First-principles data

Calculations on a pair made of Hf-site Nb and the H interstitial (Nb_Hf–Hᵢ) in monoclinic HfO₂ (charge +1, spin 1/2, about C1 symmetry, nucleus: O with 1 H at 1.91 Å, 1 Nb at 2.05 Å and 2 Hf at 2.08 to 2.14 Å, 2.05 Å from the atom with the most spin) with PBEsol on HSE06 geometries yield a ¹⁷O Fermi contact term of 3.56 MHz, an axial component of the ¹⁷O hyperfine tensor, (A∥ − A_iso)/2 of -3.84 MHz, an eQV_zz/h at the ¹⁷O nucleus of -1.45 MHz and a local spin population from Voronoi analysis of 0.036 electrons. With HSE06 hybrid DFT, we obtain for a pair made of the H interstitial and the H interstitial (Hᵢ–Hᵢ) in cubic Y₂O₃ (charge +1, spin 1/2, about C1 symmetry, nucleus: O with 4 Y at 2.26 to 2.33 Å and 1 H at 2.40 Å, 2.4 Å from the atom with the most spin) (remark: this charge is never the stable one) a ¹⁷O Fermi contact term of -18.1 MHz, an axial component of the ¹⁷O hyperfine tensor, (A∥ − A_iso)/2 of -11.9 MHz, an eQV_zz/h at the ¹⁷O nucleus of -1.27 MHz, a η of 0.44, a local spin population from Voronoi analysis of 0.068 electrons and an atomic s spin population ρs (PAW sphere) of 0.003 electrons. With r2SCAN on HSE06 geometries, we obtain for Hf-site Fe (Fe_Hf) in zircon-type HfSiO₄ (charge +1, spin 7/2, about C1 symmetry, nucleus: O with 1 Si at 1.69 Å and 1 Fe at 2.12 Å, 2.12 Å from the atom with the most spin) (remark: in a test radical the isotropic part was over 25% off the all-electron value) a ¹⁷O Fermi contact term of -24.7 MHz and an axial component of the ¹⁷O hyperfine tensor, (A∥ − A_iso)/2 of -11.4 MHz. With DD-PBE0 on HSE06 geometries, we obtain for the Ru interstitial (Ruᵢ) in corundum (Al₂O₃) (charge 0, spin 1, about S6 symmetry, nucleus: O with 4 Al at 1.86 to 1.98 Å, 4.68 Å from the atom with the most spin, mean of 6 alike) (remark: the ground state is unsure) a ¹⁷O Fermi contact term of -1.49 MHz, an axial component of the ¹⁷O hyperfine tensor, (A∥ − A_iso)/2 of -0.22 MHz, an eQV_zz/h at the ¹⁷O nucleus of 2.34 MHz and a local spin population from Voronoi analysis of 0.002 electrons.